Computed values

At the r2SCAN meta-GGA level, ScRhSi3 (Cmmm, #65) shows an average Bader volume of Sc of 11.5 Å³, an average Bader volume of Rh of 22.2 Å³ and an average Bader volume of Si of 16.2 Å³. At the r2SCAN meta-GGA level, Hf2PdPt5 (Pbam, #55) shows a Drude plasma frequency of 2.38 eV, a root-mean-square Fermi velocity of 7.73 ×10⁵ m/s, a ρλ of 73.5 ×10⁻¹⁶ Ω m², an ω_p,min of 2.35 eV, a maximum plasma energy ħω_p of 2.41 eV and a resistivity scaling figure of merit ρλ for the best axis of 72.7 ×10⁻¹⁶ Ω m².